First-principles data

## HfSSe in P-3m1
OFR2 results
calculated smallest direct gap: 1.702 eV

## ScZrSnN in P-6m2
PBEsol results
resistivity at 300 K: 23.5 μΩ cm

## CFeMgNi2 in P4/mmm, uniaxial [100] strain of -0.5%
MACE-MPA-0 (machine-learned potential) results
lowest optical phonon at the zone centre (negative if imaginary): 104.8 cm⁻¹

## Cd4Al in Immm
r²SCAN results
energy of formation: 0.09 eV per atom

## Ni5Ti in Cmmm, uniaxial [001] strain of -3%, laterally clamped
MEAM (force field) results
remark: without LO-TO splitting
top optical phonon: 363 cm⁻¹

## AlAs4Ga2In in I-4
r²SCAN results
shear modulus (Hill average): 41.54 GPa
Young's modulus (Hill average): 104.0 GPa
elastic constant C11: 108.6 GPa
elastic constant C12: 50.39 GPa
elastic constant C13: 50.67 GPa

## dibismuth tetroxide in C2/c, uniaxial [001] strain of +1%
PBEsol results
lowest optical phonon at the zone centre (negative if imaginary): 51.34 cm⁻¹
mean electronic relative permittivity: 7.378
long-wavelength refractive index (mean over directions): 2.716

## Ga4Hf5Mo2Ti in Cm
PBEsol results
density of states within about 0.4 eV of the Fermi level: 0.464 states/eV per atom
shear modulus (Hill average): 65.59 GPa
Young's modulus (Hill average): 171.0 GPa
highest zone-centre vibration of the computed cell: 250.3 cm⁻¹
energy of mixing from Ti3MoGa2 and Hf3MoGa2 in the Cmmm structure: 20.61 meV/atom
Poisson's ratio (Hill average): 0.303

## PdPtZr6 in Pm-3
HSE06 results
energy of formation: -0.47 eV per atom

## AlAsSZn in R3m
HSE06 results
calculated band gap: 2.28 eV

## CsCl-type RuV, uniaxial [111] strain of +1.5%
LAK results
calculated band gap: 0.00 eV
lab value: unstrained RuV (CsCl type, Pm-3m): band gap = 0 eV (a metal, no gap)

## O3VZn in Cmcm
PBEsol results
elastic Debye temperature: 373.5 K

## CaCu2Se4Si in I-42m
r²SCAN results
hole mass (harmonic mean over directions): 0.733 m_e

## B4TiY in P6/mmm
HSE12 results
volume: 10.0 Å³ per atom

## Cu3O4Sr in Cmmm, uniaxial [010] strain of -1.5%
r²SCAN results
longest distance from Sr to its first shell of neighbours: 2.634 Å
mean transverse strain: 0.460 %

## H2INa in Pmmn
DSH results
calculated band gap: 7.17 eV

## AlBGaP3 in P3m1
HSE06 results
calculated band gap: 1.70 eV

## HfRuTiZn in I4/mmm
HSE06 results
remark: without LO-TO splitting
top optical phonon: 257 cm⁻¹

## GaHf3 in Pm-3n
PET-OMAD-S (machine-learned potential) results
remark: without LO-TO splitting
top optical phonon: 191 cm⁻¹

## AuSn2In in P4/mmm
PET-OMAD-S (machine-learned potential) results
elastic constant C11: 58.12 GPa
elastic constant C12: 64.31 GPa
elastic constant C13: 55.88 GPa
elastic constant C33: 60.23 GPa
elastic constant C44: 9.80 GPa

## ZnCuSnSiAs4 in I-4
PBEsol results
volume: 22.3 Å³ per atom

## W5Mo4 in I4/mmm, at 10 GPa
r²SCAN results
calculated band gap: 0.00 eV

## Cu2SiSr in P63/mmc
PBEsol results
elastic constant C33: 105.5 GPa
elastic constant C44: 16.01 GPa
Poisson's ratio (Hill average): 0.290
longitudinal speed of sound in a polycrystal: 4.676 km/s
transverse speed of sound in a polycrystal: 2.542 km/s
elastic Debye temperature: 315.8 K

## WPd2Ag in P4/mmm
HSE06 results
remark: without LO-TO splitting
top optical phonon: 214 cm⁻¹